{"compound": "S3 Se3 Sn4 Zn2", "space_group": "P3m1", "method": "GAM", "hole effective mass (harmonic mean over directions) [m0]": 0.392}
{"compound": "Fe1 Ni1 Pd1", "space_group": "I4mm", "method": "DFT-HSE06", "elastic tensor component C44 [GPa]": 32.37, "largest on-site spin moment [μB]": 3.449}